crystal  symmetry  system  functional  remark  result
orthorhombic intermetallic MnPt2Al  No. 65  -  PBEsol+DMFT  not the ground state  max. long-lived d moment (PM state) 3.732 μ_B; largest instantaneous d-shell moment m_inst 3.856 μ_B
Zn2InSn2  I4/mmm  -  DFT (PBEsol)  -  lowest Γ-point phonon frequency excluding acoustic modes (imaginary reported as negative) 56.87 cm^-1
monoclinic SrTaH7 (strontium tantalum hydride)  No. 11  pressure: 3 GPa  HSEsol  -  calculated band gap 2.20 eV
monoclinic BaSn2O5 (barium tin oxide)  No. 12  -  r2SCAN meta-GGA  -  effective mass of electrons 0.30 m₀
rhombohedral tungsten hexachloride (WCl6)  No. 148  -  rev-vdW-DF2  doubtful  effective mass of electrons 1.01 m₀
rhombohedral TiMoSnS6 (titanium molybdenum tin sulfide)  No. 146  -  BEEF-vdW  -  formation energy per atom -0.72 eV per atom
monoclinic BaScAgSe3 (barium scandium silver selenide)  No. 11  biaxial ε_∥ = -1.6%, (001) plane  LAK  -  calculated band gap 1.04 eV
orthorhombic intermetallic V2Cr2Al5  No. 71  -  r2SCAN meta-GGA  doubtful  density of states within about 0.2 eV of the Fermi energy 0.474 states/eV per atom; spin polarization P close to the Fermi level -15.76 %; maximum local spin moment 3.213 μ_B